At the HSE06 ΔSCF on r²SCAN geometries level, Ga on Zn's site next to Zn on Ga's site in InGaZnO4 (P2/m) (Ga and Zn ordered in rows, charge 0, atom: O with 3 Ga at 1.92 to 1.94 Å and 1 Zn at 2.45 Å, 1.9 Å from the defect) (remark: such values missed their lab check) shows an O 1s binding energy shift with respect to the corresponding site in the pristine bulk of 0.41 eV and an O 1s core-level binding energy shift relative to the average over O sites in the perfect crystal of 0.69 eV. According to optB88-vdW//rev-vdW-DF2, Ir(CH2CHCH2)(CO)3* + H* -> Ir(CO)3* + CH3CHCH2* on Ir (111) (remark: the same calculation in rev-vdW-DF2 missed its lab check; a bond is so stretched that an adsorbate may be little more than its pieces; a ligand is bound by another atom than usual; the saddle is only one stage's, and another may be higher; a lower path, on which other bonds change too, may exist; the barrier may be far too high, as the path may not begin at the reactant's lowest pose; DFT didn't follow the whole path) has an E_a relative to separately adsorbed reactants of 1.67 eV. According to PBEsol ΔSCF on r²SCAN+rVV10 geometries, a Cl atom (bonded to Si) of intact adsorbed SiMe2Cl2 on Ru(0001) with one hcp-bound O atom per four top-layer Ru atoms (2×2 periodicity) (adsorbate coverage of 0.99 per nm²) (remark: not checked against measurements; at best metastable, as a reacted form is lower; the hole is probably overscreened in this small cell; a charge-transfer final state, so the main line may lie higher) has a core-level Cl 2p3/2 binding-energy shift (relative to Cl bonded to Si in gaseous SiMe2Cl2, after adding the adsorbate-free surface's work function) of -0.45 eV. According to DFT-PBEsol, HfRhGe (Pnma, #62) (r2SCAN-optimized geometry with lattice parameters b < a < c) has a ballistic conductance per unit area across the (111) plane of 0.457 ×10¹⁵ S/m². According to optB88-vdW//r²SCAN+rVV10, the reaction O-H* + MoO2Cl2 → O-MoO2Cl* + HCl at a full inhibitor layer of 1,3-diisopropylimidazol-2-ylidene (bound by IiPr + H* → C9H17N2*; 0.7 per nm²) on a-SiO2 with an OH site density of 4.1 sites/nm² (surface cell area 1.45 nm²) (remark: not checked against measurements; from a constrained structure, not a true saddle; one patch of a glass that a learned potential made; the slab has a lower form) has a ΔE_TS (vs. separated reactants) of -0.64 eV and a ΔE‡ (from the adsorbed state) of 0.87 eV. At the harmonic transition-state theory on rev-vdW-DF2 level, the reaction acac* + N2H4* → Hacac* + NH2NH* on Mo(111) (Hacac: acetylacetone (enol), acac: acetylacetonate) (remark: this method missed its lab check on barriers) shows a log10(k_f/s⁻¹) at 200 °C, per site at unit coverages of 7.1, a log10(k_f/s⁻¹) at 300 °C, per site at unit coverages of 8.1, a log10(k_f/s⁻¹) at 400 °C, per site at unit coverages of 8.7 and a log10 of the reverse reaction rate per site in s⁻¹ at unit coverages and 300 °C of 7.5. At the rev-vdW-DF2 level, an ordered monolayer of the phosphonic acid C18H39O3P (R-PO(OH)2 → RPO3H* + H*, R = octadecyl, H* on a surface anion) on bare monoclinic HfO2(-111) (4.58 molecules per nm², 2 per cell) (remark: this kind of calculation missed its lab check; such tilts were far too large; a proton has passed between the heads, so the equation gives their average form) shows an average inclination of the tails to the substrate normal of 39 deg. At the binary-encounter-Bethe (BEB) theory on Hartree-Fock orbitals with an ωB97M-V threshold level, gaseous RhCp(C2Me2)(CO) (name: (2-butyne)(carbonyl)(cyclopentadienyl)rhodium) (remark: not checked against measurements; Hartree-Fock's electronic state may differ from DFT's) shows a total electron-impact ionization cross section Q_ion(50 eV) of 26.2 Å², a total electron-impact ionization cross section Q_ion(70 eV) of 28.0 Å², a total electron-impact ionization cross section Q_ion(100 eV) of 27.6 Å², a total electron-impact ionization cross section Q_ion(200 eV) of 22.3 Å², a total electron-impact ionization cross section Q_ion(500 eV) of 13.3 Å² and a total electron-impact ionization cross section Q_ion(1000 eV) of 8.12 Å².